Computed values

crystal	symmetry	case	theory	remark	result
SiBrCl adsorbed on Si-terminated HfSi(210) (axes b < c < a)	-	-	rev-vdW-DF2	this method missed its lab check	energy of formation from HCl(g), SiH4(g), HBr(g) and H2(g) -2.99 eV
dissociative electron attachment to gas-phase ClNO yielding Cl⁻ and NO	-	-	ωB97M-V//ωB97X-D3(BJ)	not checked against measurements	0 K thermochemical threshold energy -2.05 eV
SiH2Cl2 adsorbed on bare In0.5Ga0.5As(110)	-	coverage 0.69 per nm², intact	r²SCAN+rVV10	the alloy is an ordered stand-in; at best metastable, as a reacted form is lower in r2SCAN+rVV10	deformation energy of the substrate 0.02 eV; deformation energy of the adsorbate 0.02 eV; adsorbate-slab interaction energy, excluding deformation energies -0.61 eV; nonlocal correlation contribution to the adsorption energy (dispersion) -0.27 eV; change in vibrational zero-point energy (ZPE) due to adsorption 0.01 eV; maximum adsorbate vibrational wavenumber (harmonic approximation) 2304 1/cm
Si–O bond breaking in Si(OH)3-OAl(OH)2(H2O) (a cluster representing aluminum silicate) via H3O⁺-assisted hydrolysis in water	-	3 additional explicit water molecules, 1 M etchant, associative mechanism	ωB97M-V/SMD//B3LYP-D4	this method missed its lab check; includes the metal's uptake of water; the metal may hold too few waters; forms with a further bridge, which can be much lower, were left out	G(reactant complex) − G(separated reactants) at 25 °C -13.6 kJ/mol; ΔG for forming the first intermediate, an adduct, from the separate reactants at 25 °C 50.5 kJ/mol; Gibbs energy ΔG of transition state 2 (transfer of hydrogen) relative to the infinitely separated reactants at 25 °C 63.0 kJ/mol; second-intermediate free energy referenced to the free reactants (adduct, 25 °C) 52.6 kJ/mol; Gibbs free energy of TS3 (Si-O bond cleavage) relative to the separated reactants at 25 °C 53.9 kJ/mol; Gibbs free energy of the product complex relative to the separated reactants at 25 °C 9.4 kJ/mol
t-ZrO2 (space group P42/nmc) with 12.5% Ge placed in adjacent cation planes in turn, the planes perpendicular to c of the polar phase	-	unstrained Zr28Ge4O64 supercell	r²SCAN+rVV10	-	effective coordination number (ECN) of Ge 4.0; average first-shell bond length of Ge 1.786 Å; effective coordination number (ECN) of Zr 6.6; average first-shell bond length of Zr 2.149 Å; effective coordination number (ECN) of O 2.8; average first-shell bond length of O 2.066 Å
low-density amorphous InGaZnO4 (5.53 g/cm³)	-	Zn atom (bonded to 4 O; 3.76 Å from the defect) at interstitial H (charge -1; as H on metal; nearest metals In at 1.9 Å, In at 2.0 Å, In at 3.6 Å, In at 3.7 Å and In at 3.7 Å)	r2SCAN	such values missed their lab check; a learned potential made the glass; usually not the lowest form at this charge	⁶⁷Zn C_Q 28.3 MHz; ηQ 0.61
(101)-oriented SiO2 in the alpha-cristobalite phase with 4.9 surface F atoms per nm²	-	etch step (*O)2SiF2 + HF(g) + HF(g) → (*O)SiF3 + *OH + HF(g) (HF breaking the Si-O back bond, with a second HF as the proton's relay; once the site has reacted with 1 HF), 1.63 nm² supercell	r²SCAN+rVV10	this method missed its lab check on barriers	activation energy from the adsorbed state 0.80 eV; ΔE‡ measured from the separated reactants 0.09 eV; energy barrier for the back reaction from the adsorbed product complex 0.67 eV
gaseous CoH(CO)	-	name: carbonylhydridocobalt	r²SCAN-D4//ωB97X-D3(BJ)	not checked against measurements; a ground state's spin is unsure	AIE 8.70 eV
one Cu atom on free-standing monolayer 1H-WS2 with a vacancy of one W and all its six S neighbours	-	at its deepest site	r²SCAN+rVV10	-	out-of-plane distance from the centre plane of the sheet 0.00 Å; net Bader charge of Cu -0.06 e; m_Hirshfeld(Cu) 0.24 μB; M_tot 5 μB; closest Cu–W distance 2.99 Å
aqueous species Fe(C2H4NO2)(H2O)4⁺	-	octahedral, quintet, ligand bound by 1 amine N and 1 carboxyl O; ligand, in any protonation state: glycinate	ωB97M-V/SMD//B3LYP-D4 with no outer waters	-	intrinsic atomic orbital (IAO) charge of the Fe atom 1.41 e; intrinsic atomic orbital charge on the glycinate ligand -0.75 e; mean IAO partial charge on the H₂O ligands 0.08 e; IAO partial charge of the most positively charged hydrogen atom 0.433 e; spin population on Fe 3.78
the aqueous equilibrium [Si(OH)4] + C7H6O3 ⇌ [Si(C7H5O3)(OH)3] + H2O	-	ligand, in any protonation state: salicylate	PBE0-D3(BJ)/SMD//B3LYP-D4 with 12 explicit outer waters	not checked against measurements, and ωB97M-V/SMD's mean absolute error on binding constants is 1.8 log units	decadic logarithm of Keq at 25 °C -4.1
cubic C (carbon)	Fd-3m, no. 227	shear displacement of 1/2[1-10] across the (111) slip plane, shuffle plane, n-type with a carrier density of 10×10²⁰ cm⁻³	LDA on r²SCAN geometries	not checked against measurements	γus (normal relaxation only) 8503 mJ/m²